Simulation summary

CoNiCu2 [R-3m, rhombohedral] | LAK | average DOS within approximately ±0.2 eV of the Fermi level 0.544 states/eV per atom | ⟨vF⟩ 4.221 10⁵ m/s | spin polarisation of the electronic states near the Fermi level -50.98 % | highest spin moment of any atom 1.953 Bohr magnetons